{"compound": "WMo₂Si₆(001) slab", "space_group": "C222", "system": "film thickness 6.6 Å", "method": "DFT-PBEsol", "mean distance to the nearest neighbour [Å]": 2.520, "distance between the film's outermost nuclei [Å]": 4.465, "shortest distance between two atoms [Å]": 2.441}
{"compound": "ordered W₀.₅Mo₀.₅N(100) slab", "space_group": "Pmm2", "system": "film thickness 4.3 Å", "method": "DFT-PBEsol", "mean distance to the nearest neighbour [Å]": 2.081, "distance between the film's outermost nuclei [Å]": 2.691, "shortest distance between two atoms [Å]": 2.046}
{"compound": "Hf3ZrSSe7", "space_group": "Cm", "system": "sheet, 2 layers", "method": "PBE+D3(BJ)", "mean distance to the nearest neighbour [Å]": 2.627, "height between the outermost atoms [Å]": 9.261, "mean spacing of the layers [Å]": 6.061}
{"compound": "PbSbAsO₆(112̄0) slab", "space_group": "P312", "system": "film thickness 7.7 Å", "method": "DFT-PBEsol", "mean distance to the nearest neighbour [Å]": 1.900, "distance between the film's outermost nuclei [Å]": 7.561, "shortest distance between two atoms [Å]": 1.705}
{"compound": "BaNiS2", "space_group": "P4/nmm", "system": "(001) surface, 8.8 Å film", "method": "DFT-PBEsol", "mean distance to the nearest neighbour [Å]": 2.488, "distance between the film's outermost nuclei [Å]": 6.069, "shortest distance between two atoms [Å]": 2.269}
{"compound": "PtAgCu3", "space_group": "R3m", "system": "(11-20) surface, 6.8 Å film", "method": "DFT-PBE", "mean distance to the nearest neighbour [Å]": 2.526, "distance between the film's outermost nuclei [Å]": 5.900, "shortest distance between two atoms [Å]": 2.432}
{"compound": "Ge₅Si₂C₃(112̄0) slab", "space_group": "R3m", "system": "film thickness 5.2 Å", "method": "DFT-PBE", "mean distance to the nearest neighbour [Å]": 1.999, "distance between the film's outermost nuclei [Å]": 4.946, "shortest distance between two atoms [Å]": 1.508}
{"compound": "WSSe", "space_group": "R3m", "system": "sheet, 5 layers", "method": "PBE+D3(BJ)", "mean distance to the nearest neighbour [Å]": 2.453, "height between the outermost atoms [Å]": 28.05, "mean spacing of the layers [Å]": 6.198}
{"compound": "LuScO₂Br₂", "space_group": "P4mm", "system": "isolated sheet, 1 layer thick", "method": "PBE+D3(BJ)", "mean distance to the nearest neighbour [Å]": 2.436, "height between the outermost atoms [Å]": 5.491, "lattice constant a [Å]": 3.664}
{"compound": "ordered Hf₁.₅Ti₀.₅N(010) slab", "space_group": "Amm2", "system": "film thickness 11.2 Å", "method": "DFT-PBEsol", "mean distance to the nearest neighbour [Å]": 2.146, "distance between the film's outermost nuclei [Å]": 10.32, "shortest distance between two atoms [Å]": 2.077}
{"compound": "ordered InSe₀.₅S₀.₅", "space_group": "Pm", "system": "isolated sheet, thickness of 2 layers", "method": "r2SCAN+D3(BJ)", "mean distance to the nearest neighbour [Å]": 2.554, "height between the outermost atoms [Å]": 13.79, "mean spacing of the layers [Å]": 8.372}
{"compound": "CdCl2", "space_group": "R-3m", "system": "sheet, 3 layers", "method": "PBE+D3(BJ)", "mean distance to the nearest neighbour [Å]": 2.656, "height between the outermost atoms [Å]": 14.67, "mean spacing of the layers [Å]": 5.879}
{"compound": "zinc-blende AlAs", "space_group": "F-43m", "system": "(110) surface, 10.1 Å film", "method": "DFT-PBE", "mean distance to the nearest neighbour [Å]": 2.463, "distance between the film's outermost nuclei [Å]": 8.547, "shortest distance between two atoms [Å]": 2.442}
{"compound": "orthorhombic tungsten monophosphide(100) slab", "system": "film thickness 5.8 Å", "method": "DFT-PBE", "mean distance to the nearest neighbour [Å]": 2.439, "distance between the film's outermost nuclei [Å]": 4.643, "shortest distance between two atoms [Å]": 2.386}
{"compound": "cubic disilver oxide(111) slab", "system": "film thickness 8.3 Å", "method": "DFT-PBE", "mean distance to the nearest neighbour [Å]": 2.084, "distance between the film's outermost nuclei [Å]": 6.865, "shortest distance between two atoms [Å]": 2.053}
{"compound": "WReS4", "space_group": "Cm", "system": "sheet, 2 layers", "method": "PBE+D3(BJ)", "mean distance to the nearest neighbour [Å]": 2.391, "height between the outermost atoms [Å]": 9.346, "mean spacing of the layers [Å]": 6.055}
{"compound": "PdFe(112̄0) slab", "space_group": "R3̄m", "system": "film thickness 9.5 Å", "method": "DFT-PBE", "mean distance to the nearest neighbour [Å]": 2.583, "distance between the film's outermost nuclei [Å]": 8.147, "shortest distance between two atoms [Å]": 2.456}
{"compound": "NiPt(101̄0) slab", "space_group": "R3̄m", "system": "film thickness 6.2 Å", "method": "DFT (LDA)", "mean distance to the nearest neighbour [Å]": 2.476, "distance between the film's outermost nuclei [Å]": 5.145, "shortest distance between two atoms [Å]": 2.398}
{"compound": "In4Te3S", "system": "sheet", "method": "DFT-PBE", "mean distance to the nearest neighbour [Å]": 2.719, "height between the outermost atoms [Å]": 3.842, "lattice constant a [Å]": 6.041, "lattice constant b [Å]": 8.510, "mean distance from S to its 3 nearest neighbours [Å]": 2.585, "mean distance from Te to its 3 nearest neighbours [Å]": 2.889}
{"compound": "Li2ZrMoO6", "space_group": "R-3", "system": "(11-20) surface, 5.1 Å film", "method": "DFT (LDA)", "mean distance to the nearest neighbour [Å]": 1.807, "distance between the film's outermost nuclei [Å]": 6.094, "shortest distance between two atoms [Å]": 1.724}
{"compound": "ordered Ga₀.₅Al₀.₅P₀.₅Sb₀.₅(112̄0) slab", "space_group": "R3m", "system": "film thickness 6.2 Å", "method": "DFT-PBEsol", "mean distance to the nearest neighbour [Å]": 2.431, "distance between the film's outermost nuclei [Å]": 4.926, "shortest distance between two atoms [Å]": 2.330}
{"compound": "germanium(IV) selenide(110) slab", "space_group": "I4̄2d", "system": "film thickness 8.6 Å", "method": "DFT-PBE", "mean distance to the nearest neighbour [Å]": 2.318, "distance between the film's outermost nuclei [Å]": 8.742, "shortest distance between two atoms [Å]": 2.178}
{"compound": "Pb₃SSe₂(001) slab", "space_group": "Immm", "system": "film thickness 13.0 Å", "method": "DFT-PBE", "mean distance to the nearest neighbour [Å]": 2.868, "distance between the film's outermost nuclei [Å]": 10.89, "shortest distance between two atoms [Å]": 2.786}
{"compound": "WC-type zirconium monosulfide(112̄0) slab", "space_group": "P6̄m2", "system": "film thickness 8.6 Å", "method": "DFT-PBE", "mean distance to the nearest neighbour [Å]": 2.587, "distance between the film's outermost nuclei [Å]": 7.057, "shortest distance between two atoms [Å]": 2.559}
{"compound": "nickel monosilicide(001) slab", "space_group": "Pmmn", "system": "film thickness 18.7 Å", "method": "DFT-PBEsol", "mean distance to the nearest neighbour [Å]": 2.329, "distance between the film's outermost nuclei [Å]": 17.22, "shortest distance between two atoms [Å]": 2.322}
{"compound": "FeCoNi(112̄0) slab", "space_group": "P3m1", "system": "film thickness 6.2 Å", "method": "DFT-PBEsol", "mean distance to the nearest neighbour [Å]": 2.366, "distance between the film's outermost nuclei [Å]": 4.928, "shortest distance between two atoms [Å]": 2.309}
{"compound": "Ti₈CN₃(100) slab", "space_group": "Cmmm", "system": "film thickness 10.4 Å", "method": "DFT-PBEsol", "mean distance to the nearest neighbour [Å]": 2.039, "distance between the film's outermost nuclei [Å]": 9.562, "shortest distance between two atoms [Å]": 1.988}
{"compound": "Fe₂Co(100) slab", "space_group": "Fmmm", "system": "film thickness 4.2 Å", "method": "DFT-PBEsol", "mean distance to the nearest neighbour [Å]": 2.364, "distance between the film's outermost nuclei [Å]": 2.735, "shortest distance between two atoms [Å]": 2.357}
{"compound": "La3LuO6", "space_group": "Cm", "system": "(010) surface, 5.8 Å film", "method": "DFT-r2SCAN", "remark": "doubtful: the cell's symmetry or starting geometry may have kept it from a lower structure", "mean distance to the nearest neighbour [Å]": 2.232, "distance between the film's outermost nuclei [Å]": 4.456, "shortest distance between two atoms [Å]": 2.033}
{"compound": "BeZn₄Se₅(100) slab", "space_group": "I4̄m2", "system": "film thickness 5.9 Å", "method": "DFT-PBE", "mean distance to the nearest neighbour [Å]": 2.370, "distance between the film's outermost nuclei [Å]": 4.343, "shortest distance between two atoms [Å]": 2.191}
{"compound": "ordered Ba₀.₅Ca₀.₅F₂(112̄0) slab", "space_group": "R3̄m", "system": "film thickness 8.3 Å", "method": "DFT-PBEsol", "mean distance to the nearest neighbour [Å]": 2.347, "distance between the film's outermost nuclei [Å]": 6.352, "shortest distance between two atoms [Å]": 2.249}
{"compound": "iron hemiboride(101) slab", "space_group": "I4/mcm", "system": "film thickness 6.4 Å", "method": "DFT-PBEsol", "mean distance to the nearest neighbour [Å]": 2.049, "distance between the film's outermost nuclei [Å]": 5.218, "shortest distance between two atoms [Å]": 1.964}